Computed values

Q: What does PET-OMat-S (machine-learned potential) give for tetragonal YAlN2 (space group #123)?
A: The energy relative to the composition-weighted average of YN and AlN in their Fm-3m forms is 460.7 meV per atom.

Q: What does AM05 give for cubic Y3AlN4 (space group #221) (remark: doubtful: it includes the strain energy of another functional's geometry)?
A: The energy relative to the composition-weighted average of YN and AlN in their Fm-3m forms is 291.0 meV per atom.